Simulation summary

Task: estimate the r2SCAN+rVV10 result for Sn2PtS2Se4 (P3m1) (remark: without LO-TO splitting).
Answer: top zone-centre optical mode 325 cm⁻¹

Task: estimate the optPBE-vdW result for Sr$_{4}$SbBiO (No. 107).
Answer: average electron effective mass 0.23 m₀

Task: estimate the LDA result for LaCuSi (No. 187).
Answer: D(E) averaged from about 0.2 eV below to about 0.2 eV above E$_{F}$ 0.726 states/eV per atom and mean magnitude of the group velocity on the Fermi surface 2.803 10⁵ m/s

Q: What does PBEsol give for Sr$_{2}$ScNbO$_{6}$ (No. 225) (on the lattice of Sr2AlNbO6) (remark: doubtful: two programs disagree under PBEsol)?
A: The ε(0) is 93.1.